DFT results

With r2SCAN+rVV10, we obtain for Ba3P2O (space group Pbam) a field gradient Vzz (O) of -4.36 ×10²¹ V/m², a field gradient's asymmetry (O) of 0.03, a quadrupole coupling size (O) of 2.70 MHz and a highest NQR line (O) of 0.810 MHz. With r2SCAN+U, we obtain for CeAsO3 (space group P21/c) an electron density of states mass of 16 m_e, an effective density of conduction states at 300 K of 1.6e+21 per cm³, a distance to the next conduction band of its spin of 0.00 eV, a distance to the conduction bottom of the other spin of 0.49 eV, a hole density of states mass of 15 m_e and an effective density of valence states at 300 K of 1.5e+21 per cm³.